Simulation summary

rock-salt boron monophosphide by TASK → density of states within about 0.2 eV of the Fermi energy 0.326 states/eV per atom, average electron speed at the Fermi level 12.59 10⁵ m/s
Ca₂AgSi (#225) by MS-PBEl → density of states within about 0.2 eV of the Fermi energy 0.409 states/eV per atom, average electron speed at the Fermi level 5.571 10⁵ m/s
Heusler TiCu₂Al by vdW-DF2 → density of states within about 0.2 eV of the Fermi energy 0.485 states/eV per atom, average electron speed at the Fermi level 4.412 10⁵ m/s
CaMgScIn (F-43m) by LDA → density of states within about 0.2 eV of the Fermi energy 0.669 states/eV per atom, average electron speed at the Fermi level 2.741 10⁵ m/s